First-principles data

| Compound | Case | Theory | Result |
|---|---|---|---|
| gaseous BH2(CF3) | name: (trifluoromethyl)borane | ωB97M-V//ωB97X-D3(BJ) | energy of the relaxed cation relative to the cation at the neutral geometry -1.30 eV; anion relaxation energy (E_relaxed − E_neutral geometry) -0.21 eV |
| gaseous ZrCl2I | name: dichloroiodozirconium | ωB97M-V//ωB97X-D3(BJ) | energy of the relaxed cation relative to the cation at the neutral geometry -0.17 eV |